Simulation summary

Formula	Case	Method	Remark	C1̄3 Fermi contact hyperfine constant A_iso of the most spin-polarized atom, charge state +1 [MHz]
Si vacancy with added 4 H near the interface of SiO2 on the polar faces of 4H-SiC	0.7 Å deep in 4H-SiC, interface 1, Si-face (0001) 4H-SiC/SiO₂	HSE06	one site in one model; its depth differs with its charge; this method missed its lab check	120.6